First-principles data

Formula & Functional & Result \\
\hline
trirutile ZnSb$_{2}$O$_{6}$(100)/cubic GaN(110) heterojunction & r²SCAN+rVV10 with HSE06 band edges & valence offset (film less substrate) -1.04 eV; conduction offset (film less substrate) -1.23 eV \\
P-6m2 GaSe(0001) on P63/mmc WSe2(0001) & r²SCAN+rVV10 & work of separation 0.256 J/m²; shortest distance across 3.65 Å; interface dipole -0.00576 eV \\